Calculated properties

monoclinic SnGeSiN<sub>4</sub> [Pm], +4.5% biaxial strain in the (100) plane, other dimensions held
functional: DFT-PBE
average nearest-neighbor distance: 1.872 Å
shortest Sn–neighbor distance in the first coordination shell: 2.045 Å
d<sub>max</sub> from Sn to its first coordination shell: 2.175 Å

MgSn2ZnO4 [P4mm], on the lattice of CdSn2ZnO4
functional: PBE+D3(BJ)
average nearest-neighbor distance: 2.079 Å
⟨d⟩ from the Mg site to its 4 NNs: 2.013 Å

monoclinic Nb<sub>3</sub>WNi<sub>4</sub>Si<sub>4</sub> [Pm], -2.4% biaxial strain in the (001) plane, other dimensions held
functional: DFT-PBEsol
average nearest-neighbor distance: 2.348 Å
shortest Nb–neighbor distance in the first coordination shell: 2.567 Å
d<sub>max</sub> from Nb to its first coordination shell: 3.387 Å

hexagonal InTe [P6<sub>3</sub>/mmc], on the lattice of InSe
functional: PBE+D3(BJ)
average nearest-neighbor distance: 2.724 Å
⟨d⟩ from the Te site to its 3 NNs: 2.770 Å

Ag<sub>3</sub>Ga<sub>3</sub>S<sub>2</sub>Se<sub>4</sub>, isolated sheet
functional: DFT-PBEsol
average nearest-neighbor distance: 2.370 Å
separation of the outermost nuclei along the surface normal: 6.519 Å
cell length a: 3.808 Å
b lattice parameter: 17.01 Å
⟨d⟩ from the Ag site to its 4 NNs: 2.605 Å

nevskite (BiSe) [P-3m1], -2.4% biaxial strain in the (0001) plane, other dimensions held
functional: PBE+D3(BJ)
average nearest-neighbor distance: 2.904 Å
shortest Bi–neighbor distance in the first coordination shell: 2.841 Å
d<sub>max</sub> from Bi to its first coordination shell: 3.317 Å

trigonal Ga<sub>2</sub>AlAs<sub>3</sub> [P3m1], on the lattice of Ga2AlP3
functional: DFT (r2SCAN)
average nearest-neighbor distance: 2.363 Å
⟨d⟩ from the As site to its 4 NNs: 2.365 Å

tetragonal MnFePtNi<sub>9</sub> [P4mm], +2.4% shear strain between [110] and [001]
functional: DFT-PBE
average nearest-neighbor distance: 2.494 Å
shortest Mn–neighbor distance in the first coordination shell: 2.505 Å
d<sub>max</sub> from Mn to its first coordination shell: 2.558 Å

hexagonal GaBNP [P-6m2], +1% biaxial strain in the (0001) plane, other dimensions held
functional: PBE+D3(BJ)
average nearest-neighbor distance: 1.866 Å
shortest B–neighbor distance in the first coordination shell: 1.866 Å
d<sub>max</sub> from B to its first coordination shell: 1.866 Å

rhombohedral Cd<sub>2</sub>SnGeO<sub>6</sub> [R3], on the lattice of Zn2SnGeO6
functional: DFT-PBE
average nearest-neighbor distance: 1.945 Å
⟨d⟩ from the Cd site to its 3 NNs: 2.143 Å

β-cristobalite SiO<sub>2</sub> [Fd-3m], +2.4% uniaxial strain along [111], other dimensions held
functional: DFT-PBEsol
average nearest-neighbor distance: 1.622 Å
shortest Si–neighbor distance in the first coordination shell: 1.620 Å
d<sub>max</sub> from Si to its first coordination shell: 1.632 Å

monoclinic Fe<sub>3</sub>Ni<sub>2</sub> [C2/m], -2.25% uniaxial strain along [001], other dimensions held
functional: DFT-PBE
average nearest-neighbor distance: 2.412 Å
shortest Fe–neighbor distance in the first coordination shell: 2.412 Å
d<sub>max</sub> from Fe to its first coordination shell: 2.844 Å

CaO2 [I4/mmm], on the lattice of SrO2
functional: DFT (r2SCAN)
average nearest-neighbor distance: 1.870 Å
⟨d⟩ from the Ca site to its 10 NNs: 2.613 Å

HfPtS<sub>4</sub>, isolated sheet, +0.5% biaxial strain in its plane
functional: DFT-PBEsol
average nearest-neighbor distance: 2.431 Å
separation of the outermost nuclei along the surface normal: 2.939 Å
shortest Hf–neighbor distance in the first coordination shell: 2.536 Å
d<sub>max</sub> from Hf to its first coordination shell: 2.542 Å

trigonal TaHf<sub>2</sub>C<sub>3</sub> [P-3m1], on the lattice of TaNb2C3
functional: DFT-PBEsol
average nearest-neighbor distance: 2.212 Å
⟨d⟩ from the Hf site to its 6 NNs: 2.239 Å

monoclinic In<sub>3</sub>Cu<sub>5</sub>O<sub>4</sub> [C2], +2% biaxial strain in the (001) plane, other dimensions held
functional: DFT (r2SCAN)
average nearest-neighbor distance: 1.958 Å
shortest O–neighbor distance in the first coordination shell: 1.818 Å
d<sub>max</sub> from O to its first coordination shell: 1.850 Å